Calculated properties

At the MS-PBEl level, tetragonal Mg-Zr-Pt compound MgZr<sub>3</sub>Pt<sub>2</sub> (space group P4/mmm, No. 123) shows a formation energy from the elements of -0.65 eV/atom. At the MACE-MPA-0 (machine-learned potential) level, trigonal Hg<sub>2</sub>ZnSeTe<sub>2</sub> (space group P3m1, No. 156) shows a formation energy from the elements of -0.27 eV/atom. At the LDA level, Ti2TaS2Se4 (space group P3m1) (remark: doubtful: it includes the strain energy of another functional's geometry) shows a formation energy from the elements of -1.14 eV/atom. At the LDA level, tetragonal Ag<sub>2</sub>CuSnS<sub>4</sub> (silver copper tin sulfide) (space group I-42m, No. 121) (remark: doubtful: it includes the strain energy of another functional's geometry) shows a formation energy from the elements of -0.28 eV/atom. At the r2SCAN level, triclinic HfTiMo<sub>2</sub>O<sub>10</sub> (hafnium titanium molybdenum oxide) (space group P-1, No. 2) shows a formation energy from the elements of -2.64 eV/atom. At the r2SCAN level, tetragonal Mg-Hf-Nb compound Mg<sub>2</sub>Hf<sub>2</sub>Nb (space group I4/mmm, No. 139) shows a formation energy from the elements of 0.09 eV/atom. According to optB88-vdW, tetragonal Sc-Ir-Rh-Pb compound Sc<sub>3</sub>IrRhPb (space group I4/mmm, No. 139) (remark: doubtful: it includes the strain energy of another functional's geometry) has a formation energy from the elements of -0.87 eV/atom. At the rev-vdW-DF2 level, monoclinic Y<sub>3</sub>ScGa<sub>4</sub>O<sub>12</sub> (yttrium scandium gallium oxide) (space group Pm, No. 6) (remark: doubtful: it includes the strain energy of another functional's geometry) shows a formation energy from the elements of -2.92 eV/atom. According to MS-B86bl, monoclinic Ni-Cu-Al compound Ni<sub>2</sub>CuAl<sub>4</sub> (space group C2/m, No. 12) (remark: doubtful: it includes the strain energy of another functional's geometry) has a formation energy from the elements of -0.29 eV/atom. According to PBEsol, monoclinic AgAuSiSSe<sub>2</sub> (space group P2<sub>1</sub>, No. 4) (remark: doubtful: it relaxed to a cell whose proportions differ from the given one's by over 8%) has a formation energy from the elements of -0.24 eV/atom. According to PET-MAD-S 1.6 (machine-learned potential), monoclinic Sn<sub>2</sub>GeSe<sub>3</sub> (space group C2/m, No. 12) (chemically ordered, C2/m) has a formation energy from the elements of -0.31 eV/atom. According to LDA, ZrSn2S2Se4 (space group Cm) (remark: doubtful: it includes the strain energy of another functional's geometry) has a formation energy from the elements of -0.69 eV/atom. At the r²SCAN+rVV10 level, trigonal Sr<sub>6</sub>IrO (strontium iridium oxide) (space group P-31m, No. 162) shows a formation energy from the elements of -0.69 eV/atom. According to LDA, Sc4ZnC2Pb (space group P-6m2) (remark: doubtful: it includes the strain energy of another functional's geometry) has a formation energy from the elements of -0.53 eV/atom. At the HSE06 level, monoclinic Rh-Ag-Cu compound Rh<sub>3</sub>AgCu<sub>4</sub> (space group Cm, No. 8) (remark: doubtful: it includes the strain energy of another functional's geometry) shows a formation energy from the elements of 0.13 eV/atom. At the r2SCAN level, Au2InSb (space group P4/mmm) shows a formation energy from the elements of -0.14 eV/atom. According to rev-vdW-DF2, ZrWS3Se (space group Pm) has a formation energy from the elements of -1.03 eV/atom. According to LDA, trigonal K<sub>2</sub>MoF<sub>6</sub> (potassium molybdenum fluoride) (space group P-3m1, No. 164) has a formation energy from the elements of -2.89 eV/atom. At the r2SCAN level, trigonal Co-Ag-Sn compound CoAgSn<sub>2</sub> (space group P-3m1, No. 164) shows a formation energy from the elements of 0.11 eV/atom. At the LAK level, trigonal BaIrAlO<sub>6</sub> (barium iridium aluminum oxide) (space group P-31m, No. 162) (remark: doubtful: it includes the strain energy of another functional's geometry) shows a formation energy from the elements of -1.79 eV/atom. At the MACE-MPA-0 (machine-learned potential) level, cubic Cs<sub>2</sub>LiIrO<sub>6</sub> (cesium lithium iridium oxide) (space group Fm-3m, No. 225) shows a formation energy from the elements of -1.16 eV/atom. At the PBEsol level, Ni2Ge (space group P-62m) shows a formation energy from the elements of -0.36 eV/atom. Experimentally, Ni2Ge (Pnma) has a formation enthalpy of -111 kJ/mol. At the WC level, orthorhombic RhAsS (space group Pmn2<sub>1</sub>, No. 31) (remark: doubtful: it includes the strain energy of another functional's geometry) shows a formation energy from the elements of -0.65 eV/atom. At the r²SCAN+D3(BJ) level, triclinic C<sub>6</sub>Cl<sub>4</sub>F<sub>8</sub>N<sub>2</sub>O<sub>6</sub> (space group P-1, No. 2) shows a formation energy from the elements of -0.85 eV/atom.